Computed values

crystal; symmetry; case; method; result
(112̄0) SnSi₃CGe₃ surface; No. 160; 7.6 Å thick film; r²SCAN; "mean NN distance 2.219 Å; film thickness (nucleus to nucleus) 6.727 Å; minimum interatomic distance 1.775 Å"
BaPd₂InAl; No. 67; substitutional Sr impurity at the Ba site, site fraction 1/6; r²SCAN; "cell parameter a 6.519 Å; unit-cell parameter b 6.540 Å; c 10.61 Å; mean distance between the dopant and its 17 nearest neighbours 3.491 Å; per-atom volume change ΔV/V0 -0.977 %"